First-principles data

With LAK, we obtain for ordered CsI0.5Br0.5 (space group Fm-3m) a lowest optical phonon at the zone centre (negative if imaginary) of 57.85 cm⁻¹.
With GGA-PBEsol, we obtain for NbW2RuO8 (space group Cmmm) (+4.5% uniaxial deformation along [001], cell otherwise fixed) (remark: doubtful) a density of states within about 0.4 eV of the Fermi level of 0.344 states/eV per atom.
With rigid-ion Morse (force field), we obtain for MgZn2O3 (space group Cm) (+1.6% uniaxial strain along [100]) an energy relative to the unstrained cell of 0.885 meV/atom and a uniaxial stress, positive in tension of 1.521 GPa.
With GGA-PBE, we obtain for VNb2HfC4 (space group R3m) (ε_biax = +1% in the (0001) plane) a volume of 11 Å³ per atom.